Computed values

At the HSE06 level, interstitial H at the interfaces of Si₃N₄ on both polar surfaces of GaN (in the GaN layer, 2.3 Å from its Ga-polar (0001) boundary with Si₃N₄ (interface 1), +1 state bonded to 1 N, -1 state to 2 Ga) (remark: one site in one model; one charge is only metastable; this method missed its lab check) shows a +1/0 trap level above the GaN valence band edge of 3.76 eV, a trap level (+1/0) below E_C of GaN of -0.55 eV, a +1/0 CTL referenced to the VBM of amorphous Si₃N₄ of 3.22 eV and an E_c − E(+1/0), amorphous Si₃N₄ of 1.23 eV.
At the ωB97M-V//ωB97X-D3(BJ) level, the gas-phase protolysis InH2F + H2 → InH3 + HF (remark: this method missed its lab check on activation energies) shows an enthalpy of the singlet transition state relative to the separated reactants at 298 K of 76.4 kJ mol⁻¹.
At the optB88-vdW//rev-vdW-DF2 level, AlF₂ adsorbed on Al-terminated Al₃Ta(110) precovered with 8.6 C per nm² (slab cell with a surface area of 1.4 nm²) (remark: the same calculation in rev-vdW-DF2 missed its lab check on clean surfaces; the surface itself rearranges; the layer rearranges into a lower form than its reference; the layer has a lower arrangement that the search missed; may include a further rebuilding of the surface) shows a formation energy, ΔE_form, using solid Al, HF gas and H₂ gas as references of -4.81 eV.
According to RPBE, an O vacancy (V_O) near the interface in Al-doped HfO₂ on SiO₂ on Si(001) (2.3 Å into the amorphous SiO2 from interface 2, the first interface of SiO2 with HfO2, total charge 0, reaction: Si-Si + H2 → Si-H + H-Si) (remark: one path at one site in one model; not checked against measurements) has a relative energy of the initial state (zero: separated neutral site and H₂ gas molecule) of 0.41 eV, a transition-state energy relative to the isolated neutral site and gas-phase H₂ of 2.25 eV and an energy change from the isolated neutral site and gaseous H₂ to the final state of -0.18 eV.
At the harmonic transition-state theory on rev-vdW-DF2 level, CH₃F* → CH₃* + F* on Co/Si-terminated CoSi₂(110) (remark: this method missed its lab check on barriers) shows a log10 k_f(200 °C) in s⁻¹ of 4.3, a log10 k_f(300 °C) in s⁻¹ of 5.8, a log10 k_f(400 °C) in s⁻¹ of 6.8, a log₁₀(k_−1/s⁻¹), reverse step, per site with θ = 1 for each reacting adsorbate, T = 300 °C of -9.5 and a log10 of the fraction of gas-phase collisions with the surface that lead to reaction at 300 °C of -6.6.
According to HISS, N on C's site with added H near the interface of nitrided SiO2 on the polar faces of 4H-SiC (nitrided SiO₂/4H-SiC interface 1 (Si face, (0001)), 1.4 Å into the 4H-SiC) (remark: one site in one model; its depth differs with its charge; the same calculation in HSE06 missed its lab check) has a defect level (+2/0) above E_V of 4H-SiC of 2.41 eV.
At the ωB97M-V/SMD//B3LYP-D4 level, aqueous Si-C hydrolysis of low-k OSG (cluster model Si(CH₃)(OH)₂-CH₃) (explicit solvation +3 H2O, pure water, dissociative mechanism) (remark: this method missed its lab check) shows an in vacuo electronic energy contribution to the free energy of activation at 25 °C of 154.6 kJ mol⁻¹, a continuum solvation contribution to the Gibbs energy of activation at 25 °C of 2.9 kJ mol⁻¹, a ΔZPE term of the free-energy barrier ΔG‡ at 25 °C of -1.3 kJ mol⁻¹, a ΔH‡_thermal (25 °C, excl. ZPE) of -3.7 kJ mol⁻¹ and a contribution of the entropy of activation to ΔG‡ at 25 °C (−TΔS‡) of 50.3 kJ mol⁻¹.
According to HSE06 on r2SCAN geometries, an O atom (neighbours Ga at 1.84 Å (which has 4 O), Ga at 1.86 Å (5 O), Ga at 1.93 Å (4 O); 2.46 Å from the defect) at an O vacancy with two H 3.9 and 4.1 Å away (charge 0; as two H on metals; the missing O was bonded to 3 Ga; the metals nearest to the vacant site are Ga at 2.1 Å, Ga at 2.1 Å, Ga at 2.8 Å, Ga at 2.9 Å and Ga at 2.9 Å) in amorphous In-Ga-O with In:Ga = 1:5 (remark: such values missed their lab check; a learned potential made the glass; includes a lasting rearrangement of the glass) has a ¹⁷O quadrupole coupling constant (C_Q) of 5.21 MHz and an electric-field-gradient (EFG) asymmetry η of 0.34.
At the PBEsol level, Zn diffusion along the Σ5 (001) twist grain boundary in fcc Cu (remark: the same calculation in r2SCAN missed its lab check) shows a relative energy of substitutional Zn, referenced to the most stable Zn state there of 0.00 eV, an energy of the Zn–vacancy pair on the Cu lattice sites above the Zn ground-state configuration there of 0.60 eV and an energy penalty for Zn as an interstitial or interstitialcy relative to its most stable state there of 0.68 eV.
According to r2SCAN + one-dimensional multiphonon theory with HSE06 coupling, interstitial H in 2H-WS2 (space group P63/mmc) (net spin 1 μB at charge 0 and 0 μB at charge -1) (remark: from an extrapolated curve; such values missed their lab check badly, and real capture can be far faster) has a σ_n(T = 300 K) for direct multiphonon capture of an electron at a defect of charge 0 of 4.5e-15 cm².
At the r2SCAN-D4//ωB97X-D3(BJ) level, the product complex of the gas-phase ligand exchange Pt(CH3)2(cod) + BCl3 → Pt(CH3)(cod)Cl + BCl2CH3 (singlet; cod: 1,5-cyclooctadiene) (remark: not checked against measurements) shows an enthalpy minus the summed enthalpies of the isolated reactants, all at 298 K of -85.4 kJ mol⁻¹.
At the PBEsol on r2SCAN geometries level, Na on Ru's site in amorphous Ru80P20 (mean over sites) (remark: not checked against measurements; a learned potential made the glass; only 2 sites gave a value; sites were chosen for an easy hop of the host's atom) shows a solute–vacancy binding energy for an adjacent Ru vacancy (positive = attraction) of 0.43 eV.
At the PBE0-D3(BJ)/SMD//B3LYP-D4 with no outer waters level, the aqueous conversion of [VO(C6H4O2)(OH)2(H2O)]⁻ (distorted octahedral, singlet, ligand bound by 2 phenolic O) to [VO2(C6H5O2)(OH)]⁻ (tetrahedral, singlet, ligand bound by 1 phenolic O, protonated at phenolic O) (balanced by liquid water; ligand, in any protonation state: catecholate) (remark: not checked against measurements) shows a standard Gibbs energy change (ΔG°, 25 °C) of -21.5 kJ mol⁻¹.
According to LAK on r2SCAN geometries, a Ga atom (bonded to 4 O; 3.79 Å from the defect) at interstitial H (charge +1; as a hydroxyl; nearest metals Ga at 2.3 Å, Ga at 2.6 Å, Ga at 2.7 Å, Ga at 3.1 Å and Ga at 3.3 Å) in amorphous Ga-Zn-O with Ga:Zn = 2:1 (remark: such values missed their lab check; a learned potential made the glass; includes a lasting rearrangement of the glass) has a nuclear quadrupole coupling constant C_Q of ⁷¹Ga of -15.7 MHz.
According to HSE06 ΔSCF on r2SCAN geometries, a C–Ti defect pair (C_Si–Ti_Si) in 4H-SiC (space group P6₃mc, no. 186) (4H polytype, charge 0, on the Si site with 4 C at 1.88 to 1.89 Å, atom: C with 4 C at 1.63 to 1.69 Å, part of the defect) (remark: such values missed their lab check) has a C 1s binding energy minus its site-averaged value in the defect-free lattice of 3.44 eV.
According to RPBE//rev-vdW-DF2, the reaction 3 MoO2Cl2(g) + 4 N2H4(g) → Mo(s) + 2 MoOCl3(g) + 4 H2(g) + 4 N2(g) + 4 H2O(g) (remark: this method missed its lab check, putting depositions too far uphill) has an electronic reaction energy ΔE_r of -0.67 eV, a reaction free energy ΔG(T = 200 °C, p_i = 1 bar for each gas) of -6.55 eV, a reaction free energy ΔG(T = 300 °C, p_i = 1 bar for each gas) of -7.52 eV and a reaction free energy ΔG(T = 400 °C, p_i = 1 bar for each gas) of -8.51 eV.
At the LAK on r2SCAN geometries level, an O atom (bonded to 3 In and 1 Ga; 3.97 Å from the defect) at an O vacancy (charge +2; the missing O was bonded to 2 In and 1 Ga; nearest metals Ga at 1.3 Å, In at 2.4 Å, In at 2.5 Å, Zn at 2.9 Å and In at 3.3 Å) in a-InGaZnO (In:Ga:Zn = 10:1:1) (remark: such values missed their lab check; a learned potential made the glass; includes a lasting rearrangement of the glass) shows a ¹⁷O quadrupole coupling constant (C_Q) of 1.84 MHz.
According to r2SCAN on r2SCAN+rVV10 geometries, a surface Zn atom (bonded to 3 O, and to S of the adsorbate; 0.1 Å above the adsorbate-free surface's top heavy atom; Zn-O 1.96 to 2.09 Å, Zn-adsorbate S 2.34 Å) beside reacted H2S (split into SH (on Zn) and H (on O)) on bare w-ZnO(101̄0) (0.75 nm⁻² coverage) (remark: other products may be lower) has an initial-state Bader charge of Zn (no core hole) of 1.20 e and a Bader atomic charge q(Zn) in the core-hole final state, hole charge counted of 1.74 e.
At the PBEsol level, wurtzite AlN with Mg on 8.33% of the cation sites and Hf on 8.33% of the cation sites ((0001) film at +1% biaxial strain, one quasi-random Al40Mg4Hf4N48 cell, uniform polarization reversal through the layered hexagonal structure) (remark: not checked against measurements) shows a polarization switching barrier of 223.1 meV per formula unit, an energy difference between the reversed and initial states at fixed dopant positions of 3.2 meV per formula unit and a P_s along c (ΔP/2) of 117.2 μC/cm².
At the optB86b-vdW level, a bilayer of boron phosphide on WSSe (Se-W-S from the bottom) sliding from AbA Bc to AbA Ca stacking (stacking notation starts at the bottom, capitals mark anions, common in-plane lattice imposed on the layers) (remark: not checked against measurements; sensitive to the choice of valence shells) shows an interlayer binding energy (in AbA Bc stacking) of 24.83 meV/Å².
At the HSE06 on r2SCAN geometries level, an In atom (bonded to 5 O; to 6 O without the defect; 3.81 Å from the defect) at an O vacancy (charge +2; the missing O was bonded to 1 In and 2 Ga; nearest metals Ga at 2.0 Å, Ga at 2.3 Å, In at 2.5 Å, Ga at 2.9 Å and Ga at 3.1 Å) in amorphous In-Ga-O with In:Ga = 1:2 (remark: such values missed their lab check, which had only other elements; a learned potential made the glass; the sign means little, as η is near 1) shows a ¹¹⁵In NMR quadrupolar coupling parameter C_Q of -283 MHz.
At the ωB97X-D3(BJ) level, the transition state of the gas-phase protolysis TaHF4 + H2 → TaH2F3 + HF (singlet path) shows an imag. freq. (abs. value) of 319 cm^-1, a length of the extra tantalum-hydrogen bond connecting the two reaction partners of 2.13 angstrom, a MBO of the extra Ta–H bond between the two reactants of 0.16 and a net charge of the first reactant fragment from Hirshfeld population analysis of -0.05 e.
According to r2SCAN-D4/SMD//B3LYP-D4, peracetic acid oxidation of the Si–C bond of the low-k organosilicate model cluster Si(OSiH₃)₂(OH)–CH₃ in water (with 3 extra water molecules treated explicitly, 1 mol L⁻¹ etchant, oxidation via a multistep mechanism) (remark: this method missed its lab check) has a largest free energy barrier at 25 °C measured from the reactants or any preceding minimum of 97.1 kJ mol⁻¹ and a log10 of the reaction rate per bond in 1/s from the Eyring equation at 25 °C with 1 M etchant of -4.2.
According to HSE06, a C–Y defect pair (C_O–Y_Al) in α-Al₂O₃ (charge +1, spin 1/2, about C1 symmetry, nucleus: O with 3 Al at 1.83 to 2.12 Å and 1 Y at 2.22 Å, 2.57 Å from the atom with the most spin) (remark: a lower, rearranged state exists) has a l = 1 component of the spin population in the atom's PAW sphere of 0.032 electrons.